## amorphous SiO2 with 4.1 OH per nm², (cyclopentadienyl)tris(dimethylamido)hafnium adsorbed on a full inhibitor layer of butyltrihydroxysilane (bound by Si(nBu)(OH)3 + H* → SiC4H11O2* + H2O; 2.8 per nm²), 1.45 nm² cell
transition-state theory on HSE06-D3(BJ)//r2SCAN+rVV10 results
remark: not checked against measurements; one patch of a glass that a learned potential made; the slab has a lower form; with estimated vibrations
activation energy of non-dissociative desorption at 250 °C (Arrhenius): 0.88 eV
common logarithm of k_des in s⁻¹ for the molecularly adsorbed species leaving intact at 150 °C: 8.6
common logarithm of k_des in s⁻¹ for the molecularly adsorbed species leaving intact at 250 °C: 10.6
common logarithm of k_des in s⁻¹ for the molecularly adsorbed species leaving intact at 350 °C: 11.9

## amorphous Al2O3 surface bearing 7.2 OH groups per nm², tetrakis(ethylmethylamido)hafnium adsorbed, 2.22 nm² supercell
transition-state theory on ωB97M-V//r2SCAN+rVV10 results
remark: not checked against measurements; includes a surface proton's move; one patch of a glass that a learned potential made; the slab has a lower form
activation energy of non-dissociative desorption at 250 °C (Arrhenius): 1.59 eV
common logarithm of k_des in s⁻¹ for the molecularly adsorbed species leaving intact at 150 °C: 3.4
common logarithm of k_des in s⁻¹ for the molecularly adsorbed species leaving intact at 250 °C: 7.1
common logarithm of k_des in s⁻¹ for the molecularly adsorbed species leaving intact at 350 °C: 9.5
common logarithm of k_des in s⁻¹ for the molecularly adsorbed species leaving intact at 450 °C: 11.3

## NH2/NH-terminated amorphous Si3N4 (4.3 NH2/nm², 4.3 NH/nm²), HfCl4 adsorbed on a full inhibitor layer of CF3COOH (bound by CF3COOH + NH2* → C2O2F3* + NH3; 3.4 per nm²), less one molecule per cell,, 1.16 nm² supercell
transition-state theory on r2SCAN+rVV10 results
remark: not checked against measurements; one patch of a glass that a learned potential made; the slab has a lower form; with estimated vibrations
activation energy of non-dissociative desorption at 250 °C (Arrhenius): 1.06 eV
log10 of the frequency factor for molecular desorption in s⁻¹ at 250 °C: 18.3
common logarithm of k_des in s⁻¹ for the molecularly adsorbed species leaving intact at 150 °C: 5.6
common logarithm of k_des in s⁻¹ for the molecularly adsorbed species leaving intact at 250 °C: 8.0
common logarithm of k_des in s⁻¹ for the molecularly adsorbed species leaving intact at 350 °C: 9.7

## amorphous HfO2 with 6.7 OH per nm², dichlorobis(cyclopentadienyl)hafnium adsorbed, 1.19 nm² cell
transition-state theory on optB88-vdW//r2SCAN+rVV10 results
remark: not checked against measurements; one patch of a glass that a learned potential made
activation energy of non-dissociative desorption at 250 °C (Arrhenius): 1.39 eV
common logarithm of k_des in s⁻¹ for the molecularly adsorbed species leaving intact at 150 °C: 1.0
common logarithm of k_des in s⁻¹ for the molecularly adsorbed species leaving intact at 250 °C: 4.2
common logarithm of k_des in s⁻¹ for the molecularly adsorbed species leaving intact at 350 °C: 6.3
common logarithm of k_des in s⁻¹ for the molecularly adsorbed species leaving intact at 450 °C: 7.9